Compound & System & Method & W-O distance at the transition state (a bond that the reaction forms) [Å] & H-O distance at the transition state (a bond that the reaction forms) [Å] & H-N distance at the transition state (a bond that the reaction forms) [Å] & O-H distance at the transition state (a bond that the reaction breaks, shorter of two) [Å] & O-H distance at the transition state (a bond that the reaction breaks, longer of two) [Å] & W-N distance at the transition state (a bond that the reaction breaks) [Å] \\
\hline
alpha-cristobalite SiO₂ (101) surface, single silanol coverage 4.9 /nm² & reaction O-W(NtBu)2(NMe2)* + H2O → O-W(NtBu)2(OH)* + HNMe2 (co-reactant's ligand exchange; following O-H* + W(NtBu)2(NMe2)2 → O-W(NtBu)2(NMe2)* + HNMe2; the grafted W is bonded to one O of the surface), slab model with a 1.63 nm² lateral cell & r²SCAN+rVV10 & 2.53 & 1.56 & 1.33 & 1.01 & 1.18 & 2.09 \\